First-principles data

| crystal | space group | functional | remark | energy of mixing ΔE_mix (reference states: AlAs and AlP, both in space group P63mc) [meV per atom] |
|---|---|---|---|---|
| ordered AlAs0.25P0.75 | No. 8 | r2SCAN meta-GGA | doubtful: it includes the strain energy of another functional's geometry | 5.604 |
| ordered AlAs0.125P0.875 | No. 156 | PBE+D3(BJ) | doubtful: it includes the strain energy of another functional's geometry | 2.760 |